{"formula": "Cs2Mg3SnAs4", "sg": "Cm", "xc": "r²SCAN+rVV10", "enthalpy of formation [eV atom⁻¹]": -0.70}
{"formula": "C₈H₈O₁₄P₂Sn₄", "sg": "P2₁/c, No. 14", "xc": "r²SCAN+rVV10", "enthalpy of formation [eV atom⁻¹]": -1.11}